With LDA, we obtain for SiC in #12 (remark: doubtful: it includes the strain energy of another functional's geometry) a heat of formation of 0.22 eV atom⁻¹. Measurements on SiC (β, cubic, F-43m) find a formation enthalpy of -65 kJ/mol (298 K). With PET-OMAD-S (machine-learned potential), we obtain for AuCuIn8 in #21 a heat of formation of -0.05 eV atom⁻¹. Calculations on ZrSnSe4 in #10 with optB88-vdW (remark: doubtful: it includes the strain energy of another functional's geometry) yield a heat of formation of -0.81 eV atom⁻¹. With SevenNet-l3i5 (machine-learned potential), we obtain for In4GaAs5 in #160 a heat of formation of -0.24 eV atom⁻¹. Calculations on Na3LiTa2Nb2O12 in #8 with GGA-PBE yield a heat of formation of -2.48 eV atom⁻¹. With LDA, we obtain for Fe3PtNi2 in #65 (remark: doubtful: it includes the strain energy of another functional's geometry) a heat of formation of -0.04 eV atom⁻¹. Calculations on FeNiTlS2 in I-4m2 with SevenNet-0 (machine-learned potential) (remark: not the ground state) yield a heat of formation of -0.36 eV atom⁻¹. Calculations on GaAl3PSbAs2 in #6 with PBEsol+D3 (remark: doubtful: it includes the strain energy of another functional's geometry) yield a heat of formation of -0.31 eV atom⁻¹.